First-principles data

| crystal | system | method | remark | result |
|---|---|---|---|---|
| P42/nmc-phase Hf<sub>0.5</sub>Zr<sub>0.5</sub>O<sub>2</sub> whose cation sites are 12.5% Al and whose O sites are 3.12% vacant, the vacancies compensating the dopant | on a (001) polar-phase template at -2% epitaxial strain, in its own energetically favored orientation, one Hf<sub>14</sub>Zr<sub>14</sub>Al<sub>4</sub>O<sub>62</sub> quasirandom configuration | HSE06 on r²SCAN+rVV10 geometries | not checked against measurements; the tetragonal cell is distorted, and is tetragonal only on average | calculated band gap (counting any defect levels) 5.46 eV |
| Y-doped wurtzite GaN with Y on 8.33% of cation sites | (0001) thin film under -3% biaxial strain, one quasirandom Ga<sub>44</sub>Y<sub>4</sub>N<sub>48</sub> supercell | r²SCAN+rVV10 | the same calculation in HSE06 missed its lab check | calculated band gap (counting any defect levels) 2.45 eV |
| Gd,Ti-codoped m-HfO<sub>2</sub> (P21/c), 6.25% Gd and 3.12% Ti per cation site, compensating V_O on 1.56% of O sites | cell and ions relaxed to zero stress, single Hf<sub>29</sub>Gd<sub>2</sub>TiO<sub>63</sub> SQS cell | HSE06 | not checked against measurements; 4f levels left out | calculated band gap (counting any defect levels) 4.39 eV |
| La-doped wurtzite Al<sub>0.67</sub>Sc<sub>0.33</sub>N with La on 16.7% of cation sites | uniform switching path through layered-hexagonal, (0001) film, ε<sub>biax</sub> = -2%, one quasirandom Al<sub>24</sub>Sc<sub>16</sub>La<sub>8</sub>N<sub>48</sub> cell | HSE06 on r²SCAN+rVV10 geometries | - | calculated band gap (at the transition state) 2.50 eV |
| polar orthorhombic (Pca21) Hf0.5Zr0.5O2 with Y on 6.25% of the cation sites and compensating vacancies on 1.56% of the O sites | (111) film at -1% biaxial strain, one quasi-random Hf15Zr15Y2O63 cell, uniform polarization reversal with oxygen crossing the cation planes, through Pbcm | HSE06 on r²SCAN+rVV10 geometries | - | calculated band gap (at the transition state) 4.90 eV |
| perovskite (SrTiO<sub>3</sub>)_4 containing 1 Ti-site Ta and 1 O-site N | relaxed to zero stress, lowest-energy configuration sampled, SG P4 | HSE06 on r²SCAN+rVV10 geometries | not checked against measurements | calculated band gap 2.99 eV |
| cerium-doped Hf<sub>0.5</sub>Zr<sub>0.5</sub>O<sub>2</sub> in the polar Pca2_1 phase, Ce on 9.38% of cation sites | cell and ions relaxed to zero stress, single Zr<sub>15</sub>Hf<sub>14</sub>Ce<sub>3</sub>O<sub>64</sub> SQS cell | HSE06 on r²SCAN+rVV10 geometries | not checked against measurements | calculated band gap (counting any defect levels) 3.95 eV |
| anatase TiO2 | (112) film at +1% biaxial strain, space group C2/c | HSE06 on r²SCAN+rVV10 geometries | not checked against measurements | calculated band gap 3.67 eV |
| wurtzite AlN with Gd on 4.17% of the cation sites | stress-free, one quasi-random Al46Gd2N48 cell, lowest unconstrained path found for polarization reversal in 48 formula units | HSE06 on r²SCAN+rVV10 geometries | 4f levels left out | calculated band gap (at the transition state) 4.80 eV |
| Gd-doped wurtzite AlN with Gd on 8.33% of cation sites | (0001) thin film under -3% biaxial strain, one quasirandom Al<sub>44</sub>Gd<sub>4</sub>N<sub>48</sub> supercell | HSE06 on r²SCAN+rVV10 geometries | this method missed its lab check; 4f levels left out | calculated band gap (counting any defect levels) 5.01 eV |
| 3-layer stack of MoSi2N4 in AbBcBbA BcCaCcB CaAbAaC stacking | sites labeled bottom to top, uppercase for anions and lowercase for cations | rev-vdW-DF2 | not checked against measurements | calculated band gap 1.46 eV |
| nonpolar orthorhombic Pbcn polymorph of ZrO<sub>2</sub> at cation fractions of 12.5% Sc and 12.5% Ta | cell and ions relaxed to zero stress, single Zr<sub>24</sub>Sc<sub>4</sub>Ta<sub>4</sub>O<sub>64</sub> SQS cell | HSE06 on r²SCAN+rVV10 geometries | not checked against measurements | calculated band gap (counting any defect levels) 5.72 eV |
| Sr-site-substituted SrTiO<sub>3</sub> in the perovskite structure (4 Ba per 8 f.u.) | one quasi-random cell, (001) film clamped to the lattice of SrVO3, space group P42mc | HSE06 on r²SCAN+rVV10 geometries | not checked against measurements; for one orientation of the dopants | calculated band gap 3.51 eV |
| tetragonal P42/nmc phase of ZrO<sub>2</sub> with Gd (3.12% of cation sites) and Ga (3.12% of cation sites), charge-balanced by vacancies on 1.56% of the O sublattice | cell and ions relaxed to zero stress, single Zr<sub>30</sub>GdGaO<sub>63</sub> SQS cell | HSE06 | not checked against measurements; 4f levels left out | calculated band gap (counting any defect levels) 5.68 eV |
| oxygen-deficient antipolar Pbca HfO<sub>2</sub> with cation fractions of 3.12% Y and 3.12% Gd compensated by vacancies at 1.56% of the oxygen positions | cell and ions relaxed to zero stress, single Hf<sub>30</sub>YGdO<sub>63</sub> SQS cell | HSE06 on r²SCAN+rVV10 geometries | not checked against measurements; 4f levels left out | calculated band gap (counting any defect levels) 5.04 eV |
| wurtzite GaN doped with 41.7% Sc on the cation sites, with the dopants aligned in continuous columns along the c axis | no applied stress or strain, modeled with a Ga<sub>28</sub>Sc<sub>20</sub>N<sub>48</sub> cell | HSE06 | this method missed its lab check | calculated band gap (counting any defect levels) 3.93 eV |